DFT results

[MACE-MPA-0 (machine-learned potential)] MgPd4Zn2Ga (P4/mmm): wavenumber of the lowest-lying optical phonon at the Brillouin zone centre (negative if imaginary) = 84.39 cm⁻¹
[r²SCAN] ordered Sc0.75In0.25N (Pmmm, No. 47), +2.4% equibiaxial strain in (010): wavenumber of the lowest-lying optical phonon at the Brillouin zone centre (negative if imaginary) = 109.9 cm⁻¹
[r²SCAN] CaP (P-6m2, No. 187): wavenumber of the lowest-lying optical phonon at the Brillouin zone centre (negative if imaginary) = 175.9 cm⁻¹, lattice thermal conductivity at 300 K, averaged over x, y and z = 7.797 W m-1 K-1, lattice thermal conductivity κ⊥ (normal to c) at 300 K = 8.462 W m-1 K-1, c-axis lattice thermal conductivity at 300 K = 6.469 W m-1 K-1, orientation-averaged phonon thermal conductivity at 300 K for isotopically pure material = 7.934 W m-1 K-1
[r²SCAN] Y2LuAlO (P4/mmm, No. 123), at 10 GPa: wavenumber of the lowest-lying optical phonon at the Brillouin zone centre (negative if imaginary) = 130.1 cm⁻¹
[rVV10] ScBrI2 (Cm, No. 8): wavenumber of the lowest-lying optical phonon at the Brillouin zone centre (negative if imaginary) = 32.17 cm⁻¹
[GGA-PBEsol] Sr2NiCu (R3m): wavenumber of the lowest-lying optical phonon at the Brillouin zone centre (negative if imaginary) = 75.06 cm⁻¹
[GGA-PBEsol] inverse perovskite Sr3SnO, -1.2% equibiaxial strain in (001): wavenumber of the lowest-lying optical phonon at the Brillouin zone centre (negative if imaginary) = 84.14 cm⁻¹
[MACE-MPA-0 (machine-learned potential)] Pb3Sn3SeS5 (Cm, No. 8), +1.5% equibiaxial strain in (100): wavenumber of the lowest-lying optical phonon at the Brillouin zone centre (negative if imaginary) = 35.71 cm⁻¹
[LDA] LaGe5 (Immm), +2.25% biaxial strain in the (100) plane: wavenumber of the lowest-lying optical phonon at the Brillouin zone centre (negative if imaginary) = 75.62 cm⁻¹
[rVV10] CaAgSeCl (R-3m), -1.5% biaxial strain in the (0001) plane: wavenumber of the lowest-lying optical phonon at the Brillouin zone centre (negative if imaginary) = 50.78 cm⁻¹
[HSE06] InCu (P63/mmc): wavenumber of the lowest-lying optical phonon at the Brillouin zone centre (negative if imaginary) = 91.86 cm⁻¹
[EAM (force field)] CuPt4 (I4/m, No. 87): wavenumber of the lowest-lying optical phonon at the Brillouin zone centre (negative if imaginary) = 93.60 cm⁻¹
[r²SCAN] LaAgCdSb2 (P3m1, No. 156), at 4 GPa: wavenumber of the lowest-lying optical phonon at the Brillouin zone centre (negative if imaginary) = 47.34 cm⁻¹
[r²SCAN] In2Ga3BAs6 (Pmm2, No. 25): wavenumber of the lowest-lying optical phonon at the Brillouin zone centre (negative if imaginary) = 41.11 cm⁻¹
[GGA-PBEsol] Na6OTe2 (P-3m1, No. 164): wavenumber of the lowest-lying optical phonon at the Brillouin zone centre (negative if imaginary) = 40.17 cm⁻¹, average high-frequency dielectric constant = 5.086, static refractive index n(0) averaged over directions = 2.255, extraordinary minus ordinary refractive index = 0.044
[GGA-PBEsol] V8Pd (I4/mmm, No. 139), at 4.5 GPa: wavenumber of the lowest-lying optical phonon at the Brillouin zone centre (negative if imaginary) = 150.7 cm⁻¹
[r2SCAN+D3(BJ)] Hf2PtSe3Te3 (Cm, No. 8), -3% strain applied along the [010] axis: wavenumber of the lowest-lying optical phonon at the Brillouin zone centre (negative if imaginary) = 41.12 cm⁻¹
[HSE06] KSeO2F (P21/m), +1.6% uniaxial strain along [100], other dimensions held: wavenumber of the lowest-lying optical phonon at the Brillouin zone centre (negative if imaginary) = 43.93 cm⁻¹
[r²SCAN] Li2MgTiSe4 (P2/m, No. 10), fixed Li2MgZrSe4 cell: wavenumber of the lowest-lying optical phonon at the Brillouin zone centre (negative if imaginary) = -130.3 cm⁻¹
[LDA] H4NF-III: wavenumber of the lowest-lying optical phonon at the Brillouin zone centre (negative if imaginary) = 290.0 cm⁻¹
[r²SCAN] BaCdCO3F2 (P63/m): wavenumber of the lowest-lying optical phonon at the Brillouin zone centre (negative if imaginary) = 63.03 cm⁻¹, average high-frequency dielectric constant = 2.863, static refractive index n(0) averaged over directions = 1.692, extraordinary minus ordinary refractive index = -0.109
[BEEF-vdW] ZrTeHCl (R3m, No. 160): wavenumber of the lowest-lying optical phonon at the Brillouin zone centre (negative if imaginary) = 127.0 cm⁻¹
[r²SCAN] Rb2CdF2I2 (I4/mmm, No. 139): wavenumber of the lowest-lying optical phonon at the Brillouin zone centre (negative if imaginary) = 38.88 cm⁻¹, average high-frequency dielectric constant = 3.103, static refractive index n(0) averaged over directions = 1.761, extraordinary minus ordinary refractive index = 0.140
[r²SCAN] K3F2Br (Immm), +3% uniaxial strain along [100]: wavenumber of the lowest-lying optical phonon at the Brillouin zone centre (negative if imaginary) = 48.48 cm⁻¹, average high-frequency dielectric constant = 2.137, static refractive index n(0) averaged over directions = 1.462